Calculated properties

1. (0001)-oriented AlN with three-quarters of a monolayer of fluorine atoms, referenced to the topmost aluminum layer, surface Al atom (bonded to 3 N, and to Cl of the adsorbate; 1.7 Å below the adsorbate-free surface's top heavy atom; one of 2 alike) beside intact adsorbed AlCl3, surface coverage 1.00 nm⁻²: r2SCAN ΔSCF on r2SCAN+rVV10 geometries (remark: its lab check passed, but had no case like this; the slab has an unscreened polarization field; partly dissociated, with a bond stretched by over 18%; at best metastable, as a reacted form is lower; a bond of the surface opens) final-state contribution to the Al 2p3/2 core-level shift relative to the substrate peak 0.10 eV